The reaction Si-N + CH3OH → Si-OCH3 + H-N of one molecule with one Si-N bond in vitreous Si2N2O (at one 1.73 Å bond picked for a low transition state, with the attacked Si bonded to 1 O and 3 N, and the leaving N to 3 Si at angles of 93° and 156° to the bond, at the transition state) was studied in r²SCAN+rVV10 (remark: a learned potential made the glass; the attacked bond doesn't fully break; a higher saddle may lie on the way), where its Bader charge of the attacked Si equals 3.13 e, its Bader charge of the leaving N equals -2.17 e, its Bader charge of the molecule's O equals -1.35 e and its Bader charge of the transferred H equals 0.55 e.